At the r2SCAN level, a near-interface Ga dangling bond with three N back-bonds at SiO2 on both polar faces of GaN (0.7 Å into the GaN from interface 1, the Ga face, (0001), of GaN against SiO2, total charge +1, reaction: Ga-H + H on an anion → bare Ga + H2) (remark: one path at one site in one model; the end is hardly a minimum; not checked against measurements) shows an energy of the final state relative to the neutral dangling bond alone, H2 in the gas and a hole at the valence edge of GaN of -2.38 eV.